[PBE] WMo3Se2Te6 (space group P3m1), Br substituting for Se (next to 3 W), 1 in 6 (remark: doubtful): total spin magnetic moment of the cell = 0.000 μB, largest on-site spin moment = 0.000 μB
[r²SCAN+rVV10] rhombohedral germanium selenide: hole effective mass (harmonic mean over directions) = 0.138 m_e
[LAK] aluminum tantalate (space group C2/m), neutral tantalum-on-aluminum antisite (Ta(Al)), 36-atom supercell: computed width of the largest electronic gap close to EF = 3.407 eV, computed E_LUMO − E_HOMO = 1.189 eV
[r2SCAN] hcp Gd (space group P63/mmc), (0001) surface, 5.8 Å film: largest on-site spin moment = 7.193 μB